Co<sub>7</sub>Ru (No. 47)
functional: r2SCAN
volume per atom: 11.3 Å3/atom